| crystal | symmetry | theory | result |
|---|---|---|---|
| hexagonal BiAl₅Ba₅ | P6̄m2, No. 187 | DFT-r2SCAN | absorption of a small sphere in water (400 to 700 nm) 15 μm²/μm³; absorption of a small sphere in water (700 to 1350 nm) 4.4 μm²/μm³ |
| orthorhombic SnZn₃Nb₁₂ | Pmmm, No. 47 | DFT-r2SCAN | interband ε2 (0.5 eV) 165; interband ε2 (0.75 eV) 70; interband ε2 (1 eV) 33; interband ε2 (1.25 eV) 32; interband ε2 (1.5 eV) 35; interband ε2 (2 eV) 26 |
| monoclinic Mn₅MgCl₁₂ | C2/m, No. 12 | r2SCAN+U+rVV10 | net magnetic moment 0.28 μB/atom |
| rhombohedral Hf₂C | R3̄m, No. 166 | DFT-r2SCAN | permittivity at 633 nm (ε1) -1.9; permittivity at 633 nm (ε2) 17 |